Computed values

crystal  case  functional  remark  result
InGaZnO4 (amorphous, low density, 4.75 g/cm³)  In atom (neighbours O at 2.03, 2.08, 2.09 and 2.13 Å; nearest metal Zn at 3.26 Å; 5.42 Å from the defect) at an O vacancy holding one H (charge 0; as H on metal; the missing O was bonded to 2 In, 1 Ga and 1 Zn; nearest metals In at 1.9 Å, In at 2.5 Å, Zn at 2.6 Å, Ga at 2.9 Å and Zn at 3.4 Å)  r2SCAN  a learned potential made the glass; it may ionize in a larger cell; this form is never the stable one in HSE06  net s spin on the atom (in its PAW sphere) 0.006 electrons; net p spin on the atom (in its PAW sphere) 0.001 electrons; net d spin on the atom (in its PAW sphere) 0.000 electrons
a-InGaZnO (In:Ga:Zn = 5:1:6)  H atom (neighbours In at 1.92 Å (which has 4 O), In at 2.16 Å (5 O); nearest O at 2.53 and 2.68 Å) at an O vacancy holding one H (charge 0; as H on metal; the missing O was bonded to 1 In, 1 Ga and 1 Zn; nearest metals Zn at 1.7 Å, Ga at 1.8 Å, In at 2.3 Å, Zn at 3.4 Å and Zn at 3.5 Å)  r2SCAN  a learned potential made the glass; it may ionize in a larger cell; this form is never the stable one in HSE06  net s spin on the atom (in its PAW sphere) 0.018 electrons
a-InGaZnO (In:Ga:Zn = 3:1:1)  O atom (neighbours Ga at 1.84 Å (which has 3 O), In at 2.10 Å (6 O), In at 2.17 Å (5 O); 3.07 Å from the defect) at an O vacancy with one H 2.9 Å away (charge 0; as H on metal; the missing O was bonded to 2 In, 1 Ga and 1 Zn; the metals nearest to the vacant site are Ga at 1.6 Å, In at 2.2 Å, In at 2.3 Å, Zn at 2.4 Å and Ga at 3.2 Å)  LAK on r2SCAN geometries  a learned potential made the glass; the structure isn't a minimum in HSE06; it may ionize in a larger cell; this form is never the stable one in HSE06  net s spin on the atom (in its PAW sphere) 0.005 electrons; net p spin on the atom (in its PAW sphere) 0.054 electrons
amorphous oxide of In and Zn in the atomic ratio 1:1  In atom (neighbours O at 2.15, 2.20, 2.20, 2.25, 2.25 and 2.26 Å; nearest metal Zn at 2.99 Å; 5.7 Å from the defect) at an O vacancy holding one H (charge 0; as H on metal; the missing O was bonded to 2 In and 1 Zn; nearest metals Zn at 1.9 Å, In at 2.1 Å, In at 2.9 Å, In at 3.2 Å and In at 3.4 Å)  HSE06 on r2SCAN geometries  a learned potential made the glass; it may ionize in a larger cell; this form is never the stable one in HSE06  net s spin on the atom (in its PAW sphere) 0.002 electrons; net p spin on the atom (in its PAW sphere) 0.000 electrons; net d spin on the atom (in its PAW sphere) 0.000 electrons
amorphous oxide of Ga and Zn in the atomic ratio 2:1  H atom (neighbours Ga at 1.66 Å (which has 3 O), Ga at 1.79 Å (3 O); nearest O at 2.52 and 2.67 Å) at an O vacancy holding one H (charge 0; as H on metal; the missing O was bonded to 3 Ga; nearest metals Ga at 1.7 Å, Ga at 2.0 Å, Ga at 2.0 Å, Zn at 3.5 Å and Ga at 3.5 Å)  r2SCAN  a learned potential made the glass; this form is never the stable one in HSE06  net s spin on the atom (in its PAW sphere) 0.034 electrons
amorphous In-Zn oxide (In:Zn = 5:1)  In atom (neighbours O at 2.10, 2.12, 2.16, 2.18 and 2.22 Å; nearest metal In at 3.07 Å; 2.37 Å from the defect) at an O vacancy with one H 3.6 Å away (charge 0; as H on metal; the missing O was bonded to 4 In; the metals nearest to the vacant site are In at 2.0 Å, In at 2.2 Å, In at 2.4 Å, In at 2.5 Å and In at 3.5 Å)  LAK on r2SCAN geometries  a learned potential made the glass; it may ionize in a larger cell; this form is never the stable one in HSE06  net s spin on the atom (in its PAW sphere) 0.003 electrons; net p spin on the atom (in its PAW sphere) 0.000 electrons; net d spin on the atom (in its PAW sphere) 0.001 electrons
amorphous oxide of In and Ga in the atomic ratio 1:1  O atom (neighbours Ga at 1.82 Å (which has 4 O), Ga at 1.87 Å (4 O), In at 2.14 Å (5 O); 2.8 Å from the defect) at an O vacancy (charge +1; the missing O was bonded to 1 In and 2 Ga; nearest metals Ga at 1.6 Å, In at 2.1 Å, Ga at 2.8 Å, In at 3.4 Å and Ga at 3.5 Å)  HSE06 on r2SCAN geometries  a learned potential made the glass  net s spin on the atom (in its PAW sphere) 0.006 electrons; net p spin on the atom (in its PAW sphere) 0.032 electrons
amorphous oxide of Ga and Zn in the atomic ratio 1:5  H atom (neighbours Zn at 1.62 Å (which has 3 O), Zn at 1.73 Å (3 O); nearest O at 2.55 and 2.76 Å) at an O vacancy holding one H (charge 0; as H on metal; the missing O was bonded to 4 Zn; nearest metals Zn at 1.8 Å, Zn at 1.9 Å, Zn at 2.1 Å, Zn at 2.4 Å and Zn at 3.6 Å)  r2SCAN  a learned potential made the glass; this form is never the stable one in HSE06  net s spin on the atom (in its PAW sphere) 0.001 electrons
a-InGaZnO (In:Ga:Zn = 3:2:1)  O atom (neighbours Ga at 1.85 Å (which has 3 O), Zn at 2.00 Å (4 O), Zn at 2.03 Å (4 O), In at 2.34 Å (6 O); 2.34 Å from the defect) at an O vacancy with one H 3.3 Å away (charge 0; as H on metal; the missing O was bonded to 1 Ga and 3 Zn; the metals nearest to the vacant site are Ga at 1.7 Å, In at 1.9 Å, Zn at 2.2 Å, Ga at 3.3 Å and In at 3.8 Å)  r2SCAN  a learned potential made the glass; this form is never the stable one in HSE06  net s spin on the atom (in its PAW sphere) 0.006 electrons; net p spin on the atom (in its PAW sphere) 0.082 electrons
amorphous In-Ga-Zn oxide (In:Ga:Zn = 4:2:3)  O atom (neighbours Zn at 1.91 Å (which has 4 O), Zn at 1.97 Å (4 O), In at 2.15 Å (5 O), In at 2.36 Å (6 O); 2.5 Å from the defect) at an O vacancy with one H 3.5 Å away (charge 0; as H on metal; the missing O was bonded to 1 In, 1 Ga and 2 Zn; the metals nearest to the vacant site are In at 1.7 Å, In at 2.2 Å, In at 2.3 Å, Zn at 2.9 Å and Ga at 3.4 Å)  LAK on r2SCAN geometries  a learned potential made the glass; this form is never the stable one in HSE06  net s spin on the atom (in its PAW sphere) 0.003 electrons; net p spin on the atom (in its PAW sphere) 0.042 electrons
a-InGaZnO (In:Ga:Zn = 1:3:2)  O atom (neighbours Ga at 1.83 Å (which has 4 O), Zn at 1.97 Å (4 O), In at 2.10 Å (4 O); 3.11 Å from the defect) at an O vacancy holding one H (charge 0; as H on metal; the missing O was bonded to 1 In and 2 Ga; nearest metals Ga at 1.8 Å, Ga at 2.0 Å, In at 2.4 Å, Zn at 3.3 Å and In at 3.6 Å)  HSE06 on r2SCAN geometries  a learned potential made the glass; this form is never the stable one in HSE06  net s spin on the atom (in its PAW sphere) 0.008 electrons; net p spin on the atom (in its PAW sphere) 0.062 electrons
a-Ga2O3  Ga atom (neighbours O at 1.80, 1.82, 1.83 and 1.85 Å; nearest metal Ga at 3.00 Å; 4.55 Å from the defect) at an O vacancy holding one H (charge 0; as H on metal; the missing O was bonded to 3 Ga; nearest metals Ga at 1.6 Å, Ga at 1.8 Å, Ga at 2.3 Å, Ga at 3.3 Å and Ga at 3.7 Å)  LAK on r2SCAN geometries  a learned potential made the glass; this form is never the stable one in HSE06  net s spin on the atom (in its PAW sphere) 0.005 electrons; net p spin on the atom (in its PAW sphere) 0.005 electrons; net d spin on the atom (in its PAW sphere) 0.002 electrons
amorphous In-Ga-Zn oxide (In:Ga:Zn = 5:1:3)  O atom (neighbours Ga at 1.82 Å (which has 3 O), Ga at 1.83 Å (4 O), Zn at 2.08 Å (5 O); 3.19 Å from the defect) at an O vacancy holding one H (charge 0; as H on metal; the missing O was bonded to 1 Ga and 2 Zn; nearest metals Zn at 1.6 Å, Zn at 2.0 Å, Ga at 2.3 Å, In at 3.1 Å and Ga at 3.4 Å)  HSE06 on r2SCAN geometries  a learned potential made the glass; it may ionize in a larger cell; this form is never the stable one in HSE06  net s spin on the atom (in its PAW sphere) 0.007 electrons; net p spin on the atom (in its PAW sphere) 0.040 electrons
amorphous In-Ga-Zn oxide (In:Ga:Zn = 1:2:1)  In atom (neighbours O at 2.07, 2.14, 2.14, 2.17, 2.23 and 2.57 Å; nearest metal Ga at 2.94 Å; 5.16 Å from the defect) at an O vacancy holding one H (charge 0; as H on metal; the missing O was bonded to 1 In, 1 Ga and 1 Zn; nearest metals Ga at 1.8 Å, Zn at 2.2 Å, In at 2.5 Å, Zn at 3.2 Å and Ga at 3.2 Å)  HSE06 on r2SCAN geometries  a learned potential made the glass; this form is never the stable one in HSE06  net s spin on the atom (in its PAW sphere) 0.002 electrons; net p spin on the atom (in its PAW sphere) 0.001 electrons; net d spin on the atom (in its PAW sphere) 0.000 electrons
a-InGaZnO (In:Ga:Zn = 1:4:1)  Ga atom (neighbours O at 1.85, 1.88 and 1.90 Å; H at 2.07 Å; nearest metal Ga at 2.92 Å; 1.83 Å from the defect) with the most spin in its sphere at an O vacancy holding one H (charge 0; as H on metal; the missing O was bonded to 2 Ga and 1 Zn; nearest metals Ga at 1.8 Å, Ga at 1.9 Å, Zn at 2.1 Å, Zn at 3.5 Å and In at 3.7 Å)  r2SCAN  a learned potential made the glass; it may ionize in a larger cell; this form is never the stable one in HSE06  net s spin on the atom (in its PAW sphere) 0.138 electrons; net p spin on the atom (in its PAW sphere) 0.101 electrons; net d spin on the atom (in its PAW sphere) 0.002 electrons
amorphous oxide of Ga and Zn in the atomic ratio 1:1  Ga atom (neighbours O at 1.81, 1.85 and 1.86 Å; H at 1.80 Å; nearest metal Zn at 2.86 Å; 1.65 Å from the defect) at an O vacancy holding one H (charge 0; as H on metal; the missing O was bonded to 2 Ga and 1 Zn; nearest metals Ga at 1.7 Å, Ga at 1.9 Å, Zn at 2.3 Å, Zn at 3.0 Å and Zn at 3.3 Å)  LAK on r2SCAN geometries  a learned potential made the glass; it may ionize in a larger cell; this form is never the stable one in HSE06  net s spin on the atom (in its PAW sphere) 0.045 electrons; net p spin on the atom (in its PAW sphere) 0.049 electrons; net d spin on the atom (in its PAW sphere) 0.010 electrons
a-InGaZnO (In:Ga:Zn = 1:1:2)  O atom (neighbours Ga at 1.83 Å (which has 4 O), In at 2.03 Å (4 O), In at 2.14 Å (6 O); 4.2 Å from the defect) at an O vacancy holding one H (charge 0; as H on metal; the missing O was bonded to 1 In and 2 Zn; nearest metals Zn at 1.7 Å, Zn at 2.0 Å, In at 2.3 Å, Zn at 3.0 Å and Zn at 3.1 Å)  HSE06 on r2SCAN geometries  a learned potential made the glass; this form is never the stable one in HSE06  net s spin on the atom (in its PAW sphere) 0.005 electrons; net p spin on the atom (in its PAW sphere) 0.057 electrons
amorphous oxide of In and Ga in the atomic ratio 1:2  Ga atom (neighbours O at 1.82, 1.84, 1.85 and 1.86 Å; nearest metal Ga at 2.97 Å; 6.5 Å from the defect) at an O vacancy holding one H (charge 0; as H on metal; the missing O was bonded to 2 In and 2 Ga; nearest metals Ga at 1.7 Å, Ga at 2.3 Å, In at 2.4 Å, In at 2.6 Å and Ga at 3.6 Å)  HSE06 on r2SCAN geometries  a learned potential made the glass; it may ionize in a larger cell; this form is never the stable one in HSE06  net s spin on the atom (in its PAW sphere) 0.008 electrons; net p spin on the atom (in its PAW sphere) 0.006 electrons; net d spin on the atom (in its PAW sphere) 0.002 electrons
a-InGaZnO (In:Ga:Zn = 1:1:4)  In atom (neighbours O at 2.07, 2.13, 2.15, 2.16 and 2.36 Å; nearest metal Zn at 3.03 Å; 4.94 Å from the defect) at an O vacancy (charge +1; the missing O was bonded to 4 Zn; nearest metals Zn at 1.8 Å, Zn at 2.1 Å, Zn at 3.1 Å, Zn at 3.2 Å and In at 3.4 Å)  LAK on r2SCAN geometries  a learned potential made the glass; it may ionize in a larger cell; this form is never the stable one in HSE06  net s spin on the atom (in its PAW sphere) 0.003 electrons; net p spin on the atom (in its PAW sphere) 0.001 electrons; net d spin on the atom (in its PAW sphere) 0.000 electrons